Formula & Space group & Theory & Aggregate shear-wave velocity VS [km/s] & Elastic Debye temperature θD [K] \\
\hline
Fe3Ni4Pd & Cmmm & PET-OMat-S (machine-learned potential) & 2.965 & 432.9 \\
orthorhombic FeCuIr₄Al₈ & #47 & PET-OMat-S (machine-learned potential) & 2.967 & 400.7 \\
orthorhombic La₄RuCuAu₂ & #25 & DFT-r2SCAN & 1.416 & 160.1 \\
K2PtIBr3 & Amm2 & MACE-MPA-0+D3(BJ) (machine-learned potential) & 1.302 & 131.3 \\
Ba2SrAg3O6 & C2/m & MACE-MPA-0 (machine-learned potential) & 2.482 & 320.7 \\
monoclinic Fe₃Co₃NiPt & #12 & MACE-MPA-0 (machine-learned potential) & 2.747 & 398.5 \\
RbLiSnBr5Cl & P1 & SevenNet-l3i5+D3(BJ) (machine-learned potential) & 1.176 & 122.2 \\
HfZrMn3Ge4 & Fmm2 & MACE-MPA-0 (machine-learned potential) & 2.952 & 389.7 \\